Simulation summary

LaCuHf2N4 [Cmcm] | r2SCAN shifted to the HSE06 gap | long-wavelength refractive index 3.09 | clamped-ion dielectric permittivity ε(∞) 9.55 | index of refraction at 589 nm 3.22 | long-wavelength refractive-index anisotropy 0.134 | birefringence at 589 nm 0.361 | E_onset (direct absorption, α = 1/μm) 1.11 eV
triclinic C10H9N3 [P-1, No. 2] | r2SCAN with spin–orbit coupling | spin splitting of the valence band 0.00 meV | coefficient α of the SOC-induced valence-band spin splitting 0.00 eV Å | spin splitting Δ_CB 0.00 meV | spin-splitting strength α in the conduction band 0.00 eV Å